Simulation summary

[PBEsol] ordered CdSi₀.₅Ge₀.₅P₀.₅As₁.₅ in P1: longitudinal speed of sound in a polycrystal = 4.666 km/s, transverse speed of sound in a polycrystal = 2.525 km/s, elastic Debye temperature = 292.5 K
[PBEsol] ordered Cd₀.₂₅Zn₀.₇₅S₀.₅Se₀.₅ in P4̄m2, neutral Cd self-interstitial (Cdᵢ), pure-element reservoirs, 32-atom supercell: formation energy = 3.09 eV
[DD-RSH-CAM] ordered Zr₀.₅Ti₀.₅GeO₄ in Cm, neutral Ge monovacancy (V(Ge)) (5-fold site), 36-atom supercell: calculated gap between filled and empty levels = 2.502 eV, net spin moment of the cell = 4 μB, largest spin moment on one atom = 0.865 μB
[PBE0] ScZnCrO₄ in Imma, neutral Zn on the Cr site (Zn(Cr)), 28-atom supercell: calculated gap between filled and empty levels = 2.144 eV, net spin moment of the cell = 2 μB, largest spin moment on one atom = 2.607 μB
[r2SCAN] Cs₂PdHgCl₆ in I4/mmm, (100) facet, 3.7-Å-thick slab: electron affinity = 4.13 eV
[r2SCAN] Pb₃Zn₂S₅ in C2/m, neutral Pb on the Zn site (Pb(Zn)), 30-atom supercell: mean outward shift of the defect site's first shell of neighbours = 0.298 Å, largest shift of a host atom = 0.461 Å
[MACE-MPA-0 (machine-learned potential)] CaLa2CoBi in P4/mmm, neutral Ca-on-La antisite, 30-atom cell, from the pure elements: formation energy = 0.41 eV
[PBEsol] MoRh₂Co in I4/mmm, (100) facet, 7.5-Å-thick slab: work function = 4.78 eV
[MACE-MPA-0 (machine-learned potential)] ordered Mg₀.₄Cd₀.₆S₀.₈Te₀.₂ in I4̄m2, Ag substituting for Cd (Ag(Cd)) (next to 4 S), on 1 of 15 sublattice sites: substitution energy = 1.18 eV
[PBEsol] Ba₃NF₃ in P2₁/m, (010) facet, 4.0-Å-thick slab: calculated smallest direct gap = 1.108 eV
[HSE06] nevskite (BiSe) in P-3m1: calculated widest gap near the Fermi level = 0.251 eV, calculated gap between filled and empty levels = 0.251 eV
[vdW-DF2] LaAuZnAs₂ in P3m1, (112̄0) facet, 6.5-Å-thick slab: ionization potential = 4.16 eV
[HSE06] MgZrRhZn in F4̄3m, (110) facet, 9.1-Å-thick slab: work function = 3.78 eV
[LDA] Zr₂SnTiTe₈ in C2/m: density of states within about 0.4 eV of the Fermi level = 0.476 states/eV per atom
[GAM] FePt₄PdP in P4/mmm, neutral Pd monovacancy (V(Pd)), 28-atom supercell (remark: not the ground state): density of states within about 0.4 eV of the Fermi level = 0.656 states/eV per atom, spin polarisation near the Fermi level = -55.87 %, net spin moment of the cell = 18.08 μB, largest spin moment on one atom = 3.519 μB
[PBEsol+DMFT] Fe₁₁Co₅ in P4/mmm: largest lasting moment of a d shell in the paramagnet = 2.216 μB, largest instantaneous moment of a d shell = 2.565 μB